Calculations on ZrSe<sub>2</sub> in Fd-3m with GGA-PBEsol yield a calculated band gap of 0.00 eV. Experimentally, ZrSe2 (P-3m1) has a band gap of 1.2 eV.

With HSE, we obtain for MgLaNO in Pmc21 a calculated band gap of 2.02 eV.

Calculations on the (100) surface of SrMoO4 in Cmcm (3.8 Å film) with HSE yield a calculated band gap of 5.96 eV.

Calculations on CsSnBiBr<sub>6</sub> in P-31c with HSE yield a calculated band gap of 3.26 eV.

Calculations on a (10-11) slab of Au<sub>4</sub>Zn in R-3m (7.5 Å thin film) with HISS yield a calculated band gap of 0.00 eV.

Calculations on a (11-20) slab of Mn<sub>4</sub>AlC<sub>2</sub>As in P-6m2 (7.3 Å thin film) with r²SCAN yield a calculated band gap of 0.00 eV.

Calculations on KBiTe<sub>2</sub> in R-3m with HSE yield a calculated band gap of 1.61 eV.

Calculations on CaAuIn in Pnma with r²SCAN yield a calculated band gap of 0.00 eV.

Calculations on a (110) slab of rock-salt GaTe (10.2 Å thin film) with r²SCAN yield a calculated band gap of 0.00 eV. Experiment gives bulk GaTe (C2/m) a band gap of 1.69 eV (298 K).

Calculations on a (001) slab of Li<sub>4</sub>SeO<sub>5</sub> in C2/c (11.6 Å thin film) with HSE yield a calculated band gap of 4.87 eV.

Calculations on TaMo in P4mm with HSE yield a calculated band gap of 0.00 eV.

With r²SCAN, we obtain for the (100) surface of InAu2Sb in Pmmn (6.5 Å film) a calculated band gap of 0.00 eV.